{"formula": "Ba2GaSbO6", "sg": "Fm-3m", "xc": "DFT (LDA)", "C44 [GPa]": 123.9, "isotropic Poisson ratio (VRH)": 0.241, "longitudinal wave speed cL in a polycrystal [km/s]": 6.582, "transverse sound velocity vt of the polycrystalline aggregate [km/s]": 3.845, "Debye temperature (elastic) [K]": 544.1}
{"formula": "trigonal Zn₇HgTe₈", "sg": "No. 156", "xc": "PET-MAD-S 1.6 (machine-learned potential)", "C44 [GPa]": 19.26, "isotropic Poisson ratio (VRH)": 0.290, "longitudinal wave speed cL in a polycrystal [km/s]": 3.564, "transverse sound velocity vt of the polycrystalline aggregate [km/s]": 1.937, "Debye temperature (elastic) [K]": 208.6}
{"formula": "cubic GaRhTiMg", "sg": "No. 216", "xc": "DFT-PBEsol", "C44 [GPa]": 100.5, "isotropic Poisson ratio (VRH)": 0.337}
{"formula": "cubic SnPtYLi", "sg": "No. 216", "xc": "DFT-PBEsol", "C44 [GPa]": 75.52, "isotropic Poisson ratio (VRH)": 0.270, "longitudinal wave speed cL in a polycrystal [km/s]": 4.422, "transverse sound velocity vt of the polycrystalline aggregate [km/s]": 2.483, "Debye temperature (elastic) [K]": 312.0}
{"formula": "rhombohedral Mg₅Se₃Te₂", "sg": "No. 160", "xc": "MACE-MPA-0 (machine-learned potential)", "C44 [GPa]": 12.56, "isotropic Poisson ratio (VRH)": 0.345, "longitudinal wave speed cL in a polycrystal [km/s]": 4.362, "transverse sound velocity vt of the polycrystalline aggregate [km/s]": 2.123, "Debye temperature (elastic) [K]": 228.8}
{"formula": "Sc2HfNbGe2", "sg": "P-4m2", "xc": "MACE-MPA-0 (machine-learned potential)", "C44 [GPa]": 51.26, "isotropic Poisson ratio (VRH)": 0.308, "longitudinal wave speed cL in a polycrystal [km/s]": 4.710, "transverse sound velocity vt of the polycrystalline aggregate [km/s]": 2.481, "Debye temperature (elastic) [K]": 305.5}
{"formula": "tetragonal SnCaSe₂", "sg": "No. 123", "xc": "DFT-PBEsol", "C44 [GPa]": 16.18, "isotropic Poisson ratio (VRH)": 0.271, "longitudinal wave speed cL in a polycrystal [km/s]": 4.298, "transverse sound velocity vt of the polycrystalline aggregate [km/s]": 2.410, "Debye temperature (elastic) [K]": 269.9}
{"formula": "cubic Co₄NiTi", "sg": "No. 216", "xc": "DFT-PBEsol", "C44 [GPa]": 94.73, "largest on-site spin moment [μ_B]": 1.357, "isotropic Poisson ratio (VRH)": 0.311, "longitudinal wave speed cL in a polycrystal [km/s]": 6.152, "transverse sound velocity vt of the polycrystalline aggregate [km/s]": 3.223, "Debye temperature (elastic) [K]": 476.9}
{"formula": "hexagonal AuSrAs", "sg": "No. 194", "xc": "DFT-PBEsol", "C44 [GPa]": 29.19, "isotropic Poisson ratio (VRH)": 0.258, "longitudinal wave speed cL in a polycrystal [km/s]": 3.715, "transverse sound velocity vt of the polycrystalline aggregate [km/s]": 2.121, "Debye temperature (elastic) [K]": 242.9}
{"formula": "tetragonal Al₃IrRu₄Ti₂", "sg": "No. 99", "xc": "PET-OMat-S (machine-learned potential)", "C44 [GPa]": 95.21, "isotropic Poisson ratio (VRH)": 0.280, "longitudinal wave speed cL in a polycrystal [km/s]": 6.149, "transverse sound velocity vt of the polycrystalline aggregate [km/s]": 3.401, "Debye temperature (elastic) [K]": 467.7}
{"formula": "SnGeSeTe", "sg": "P4mm", "xc": "SOGGA11", "C44 [GPa]": 8.87, "isotropic Poisson ratio (VRH)": 0.272}
{"formula": "Mg2Cd5STe6", "sg": "R3m", "xc": "PET-OMat-S (machine-learned potential)", "C44 [GPa]": 11.23, "isotropic Poisson ratio (VRH)": 0.339, "longitudinal wave speed cL in a polycrystal [km/s]": 3.302, "transverse sound velocity vt of the polycrystalline aggregate [km/s]": 1.629, "Debye temperature (elastic) [K]": 167.7}
{"formula": "Al5As2Sb3", "sg": "R3m", "xc": "PET-OMat-S (machine-learned potential)", "C44 [GPa]": 28.01, "isotropic Poisson ratio (VRH)": 0.261, "theoretical Vickers hardness (Hv, empirical model) [GPa]": 4.686, "longitudinal wave speed cL in a polycrystal [km/s]": 4.945, "transverse sound velocity vt of the polycrystalline aggregate [km/s]": 2.811, "Debye temperature (elastic) [K]": 308.3}
{"formula": "Sc4In2YN7", "sg": "R3m", "xc": "PET-MAD-S 1.6+D3(BJ) (machine-learned potential)", "C44 [GPa]": 110.8, "isotropic Poisson ratio (VRH)": 0.223, "longitudinal wave speed cL in a polycrystal [km/s]": 7.807, "transverse sound velocity vt of the polycrystalline aggregate [km/s]": 4.661, "Debye temperature (elastic) [K]": 671.7}
{"formula": "tetragonal AlScCu₂S₄", "sg": "No. 121", "xc": "PET-OMat-S (machine-learned potential)", "C44 [GPa]": 26.58, "isotropic Poisson ratio (VRH)": 0.371}
{"formula": "MgGeBi2", "sg": "I-42d", "xc": "DFT-PBEsol", "C44 [GPa]": 15.58, "isotropic Poisson ratio (VRH)": 0.356, "longitudinal wave speed cL in a polycrystal [km/s]": 2.872, "transverse sound velocity vt of the polycrystalline aggregate [km/s]": 1.357, "Debye temperature (elastic) [K]": 140.2}
{"formula": "tetragonal PbGe₂Si₅", "sg": "No. 121", "xc": "GFN1-xTB (tight binding)", "C44 [GPa]": 42.11, "isotropic Poisson ratio (VRH)": 0.293, "longitudinal wave speed cL in a polycrystal [km/s]": 5.226, "transverse sound velocity vt of the polycrystalline aggregate [km/s]": 2.829, "Debye temperature (elastic) [K]": 322.9}
{"formula": "tetragonal AlGaZn₂Ca", "sg": "No. 119", "xc": "PET-OMAD-S (machine-learned potential)", "C44 [GPa]": 43.70, "isotropic Poisson ratio (VRH)": 0.252, "longitudinal wave speed cL in a polycrystal [km/s]": 4.787, "transverse sound velocity vt of the polycrystalline aggregate [km/s]": 2.756, "Debye temperature (elastic) [K]": 345.0}
{"formula": "tetragonal In₃PdLa", "sg": "No. 107", "xc": "MACE-MPA-0 (machine-learned potential)", "C44 [GPa]": 23.85, "isotropic Poisson ratio (VRH)": 0.378, "longitudinal wave speed cL in a polycrystal [km/s]": 3.317, "transverse sound velocity vt of the polycrystalline aggregate [km/s]": 1.468, "Debye temperature (elastic) [K]": 167.9}
{"formula": "hexagonal Zn₄LaBa", "sg": "No. 191", "xc": "MACE-MPA-0 (machine-learned potential)", "C44 [GPa]": 18.30, "isotropic Poisson ratio (VRH)": 0.279, "longitudinal wave speed cL in a polycrystal [km/s]": 3.349, "transverse sound velocity vt of the polycrystalline aggregate [km/s]": 1.854, "Debye temperature (elastic) [K]": 206.8}
{"formula": "trigonal Al₂GaIn₃Sb₆", "sg": "No. 156", "xc": "PET-MAD-S 1.6+D3(BJ) (machine-learned potential)", "C44 [GPa]": 18.99, "isotropic Poisson ratio (VRH)": 0.287, "theoretical Vickers hardness (Hv, empirical model) [GPa]": 3.595, "longitudinal wave speed cL in a polycrystal [km/s]": 3.895, "transverse sound velocity vt of the polycrystalline aggregate [km/s]": 2.128, "Debye temperature (elastic) [K]": 223.6}
{"formula": "tetragonal AlIn₆Sb₇", "sg": "No. 119", "xc": "DFT-PBEsol", "C44 [GPa]": 28.14, "isotropic Poisson ratio (VRH)": 0.289, "theoretical Vickers hardness (Hv, empirical model) [GPa]": 3.260, "longitudinal wave speed cL in a polycrystal [km/s]": 3.637, "transverse sound velocity vt of the polycrystalline aggregate [km/s]": 1.980, "Debye temperature (elastic) [K]": 203.4}
{"formula": "trigonal Ni₂YMgSi₂", "sg": "No. 164", "xc": "PET-OMat-S (machine-learned potential)", "C44 [GPa]": 54.78, "isotropic Poisson ratio (VRH)": 0.266, "longitudinal wave speed cL in a polycrystal [km/s]": 6.157, "transverse sound velocity vt of the polycrystalline aggregate [km/s]": 3.475, "Debye temperature (elastic) [K]": 458.9}
{"formula": "tetragonal Ga₂In₃N₅", "sg": "No. 119", "xc": "PET-OMAD-S (machine-learned potential)", "C44 [GPa]": 89.75, "isotropic Poisson ratio (VRH)": 0.309, "theoretical Vickers hardness (Hv, empirical model) [GPa]": 9.739, "longitudinal wave speed cL in a polycrystal [km/s]": 5.909, "transverse sound velocity vt of the polycrystalline aggregate [km/s]": 3.107, "Debye temperature (elastic) [K]": 431.6}
{"formula": "tetragonal TiAg₂BeSe₄", "sg": "No. 82", "xc": "PET-OMat-S (machine-learned potential)", "C44 [GPa]": 15.30, "isotropic Poisson ratio (VRH)": 0.384, "longitudinal wave speed cL in a polycrystal [km/s]": 3.779, "transverse sound velocity vt of the polycrystalline aggregate [km/s]": 1.639, "Debye temperature (elastic) [K]": 191.7}
{"formula": "cubic ZnPdLaCa", "sg": "No. 216", "xc": "DFT-PBEsol", "C44 [GPa]": 25.62, "directionally averaged bare plasma frequency [eV]": 4.491, "(ρλ)_avg over directions [10⁻¹⁶ Ω m²]": 12.59, "isotropic Poisson ratio (VRH)": 0.332, "longitudinal wave speed cL in a polycrystal [km/s]": 3.763, "transverse sound velocity vt of the polycrystalline aggregate [km/s]": 1.887}
{"formula": "trigonal WTiSi₂C₄", "sg": "No. 156", "xc": "PET-OMAD-S (machine-learned potential)", "C44 [GPa]": 34.70, "isotropic Poisson ratio (VRH)": 0.346, "longitudinal wave speed cL in a polycrystal [km/s]": 7.029, "transverse sound velocity vt of the polycrystalline aggregate [km/s]": 3.414, "Debye temperature (elastic) [K]": 505.4}
{"formula": "hexagonal dimanganese nitride", "sg": "No. 194", "xc": "PET-OMat-S (machine-learned potential)", "C44 [GPa]": 162.2, "isotropic Poisson ratio (VRH)": 0.270, "longitudinal wave speed cL in a polycrystal [km/s]": 8.758, "transverse sound velocity vt of the polycrystalline aggregate [km/s]": 4.914, "Debye temperature (elastic) [K]": 789.6}
{"formula": "AgNb2B6", "sg": "P6/mmm", "xc": "PET-OMAD-S (machine-learned potential)", "C44 [GPa]": 106.0, "isotropic Poisson ratio (VRH)": 0.281, "longitudinal wave speed cL in a polycrystal [km/s]": 7.548, "transverse sound velocity vt of the polycrystalline aggregate [km/s]": 4.169, "Debye temperature (elastic) [K]": 654.9}
{"formula": "tetragonal InNi₆Mo", "sg": "No. 123", "xc": "PET-OMat-S (machine-learned potential)", "C44 [GPa]": 94.54, "isotropic Poisson ratio (VRH)": 0.314, "longitudinal wave speed cL in a polycrystal [km/s]": 5.516, "transverse sound velocity vt of the polycrystalline aggregate [km/s]": 2.873, "Debye temperature (elastic) [K]": 413.5}
{"formula": "Cd5ZnSTe5", "sg": "P3m1", "xc": "PET-OMat-S (machine-learned potential)", "C44 [GPa]": 12.42, "isotropic Poisson ratio (VRH)": 0.330, "longitudinal wave speed cL in a polycrystal [km/s]": 3.231, "transverse sound velocity vt of the polycrystalline aggregate [km/s]": 1.628, "Debye temperature (elastic) [K]": 168.7}
{"formula": "tetragonal PtMo₂Ta", "sg": "No. 131", "xc": "MACE-MPA-0 (machine-learned potential)", "C44 [GPa]": 57.07, "isotropic Poisson ratio (VRH)": 0.365, "longitudinal wave speed cL in a polycrystal [km/s]": 5.123, "transverse sound velocity vt of the polycrystalline aggregate [km/s]": 2.364, "Debye temperature (elastic) [K]": 313.6}